{"compound": "disilicon dinitride oxide", "space_group": "Cmc2_1", "system": "O_N, lowest-energy configuration for each charge state", "method": "HSE", "remark": "not checked against measurements", "relaxation volume (charge +1, Fermi level at the valence band top) [Å³]": -4.8, "relaxation volume (charge +1, Fermi level at the conduction band bottom) [Å³]": 4.5, "slope of the formation energy with tensile biaxial strain in the (001) plane (charge +1, Fermi level at the valence band top) [meV/%]": 67, "slope of the formation energy with tensile strain under uniaxial stress along [100] (charge +1, Fermi level at the valence band top) [meV/%]": 28}
{"compound": "a-SiO2 (4.1 OH/nm²)", "system": "dimethylbis(methylcyclopentadienyl)hafnium adsorbed on a full inhibitor layer of (dimethylamino)trimethylsilane (bound by SiMe3(NMe2) + H* → SiC3H9* + C2H7N; 2.8 per nm²), surface cell area 1.45 nm², p = 10 Pa", "method": "transition-state theory on optB88-vdW//r²SCAN+rVV10", "remark": "not checked against measurements; one patch of a glass that a learned potential made; the slab has a lower form; with estimated vibrations", "log10 of the equilibrium fractional coverage by the intact molecule, ignoring reactions (250 °C)": -6.9}
{"compound": "the gas-phase dissociative ionization e⁻ + WOCl4(OH2) → WOCl4⁺ + H2O + 2 e⁻", "method": "ωB97M-V//ωB97X-D3(BJ)", "remark": "not checked against measurements", "thermochemical threshold energy at 0 K [eV]": 11.03}
{"compound": "the gas-phase ion-pair formation e⁻ + HfMe4 → HfMe3⁺ + CH3⁻ + e⁻", "method": "B2GP-PLYP-D3(BJ)//ωB97X-D3(BJ)", "remark": "not checked against measurements", "thermochemical threshold energy at 0 K [eV]": 9.73}